| Compound | Space group | System | Method | Remark | Result |
|---|---|---|---|---|---|
| Sc3Al | - | (111) surface slab, about 10 Å thick | GGA-PBEsol | - | N(E) within ~0.2 eV of EF 1.544 states/eV per atom |
| CuNi2I6 | C2/m, #12 | - | WC | not the ground state | DOS(EF) 0.734 states/eV per atom; spin polarization ratio near the Fermi energy 58.20 %; maximum spin magnetic moment on a single atom 1.118 μB |
| BiSbTe3 | Cm | sheet, 2 layers | SevenNet-0+D3(BJ) (machine-learned potential) | - | energy of cleavage 0.43 J m-2 |
| ordered InGa0.5Al0.5O3 | R3, #146 | Zn_{Al} defect, 1 in 4 | GGA-PBE | - | lattice parameter a 5.292 Å; lattice constant c 13.95 Å; avg. dopant–NN distance (6 neighbors) 2.123 Å; lattice volume change on a per-atom basis 2.145 % |
| Ti8C5 | R-3m, #166 | N_{C} defect (site 2 of 3), 1 in 20 | MACE-MPA-0 (machine-learned potential) | - | ΔE_sub -2.00 eV |
| K3BiS4 | Cmc2_1, #36 | - | PBE+D3 | doubtful | me* 0.81 m_e |
| BeZn2S2Se | P3m1, #156 | (11-20) face, 7.5 Å film | PW91 | doubtful: it includes the strain energy of another functional's geometry | surface energy per unit area 0.28 J m-2 |
| Ta2Nb2TiC5 | Cm, #8 | V_{C}^{0} defect (site 4 of 5), 30-atom cell | GGA-PBE | - | mean outward relaxation of the nearest neighbours around the defect 0.080 Å; maximum atomic displacement in the host lattice 0.086 Å |